DFT results

Al6NAs5 (R3) was studied in GGA-PBEsol, where its transverse acoustic velocity v_T in polycrystalline form equals 3.343 km/s and its θ_D from the mean sound velocity equals 408.0 K. Within r²SCAN, MoN (Pnma) is found to have a transverse acoustic velocity v_T in polycrystalline form of 4.959 km/s and a θ_D from the mean sound velocity of 757.0 K.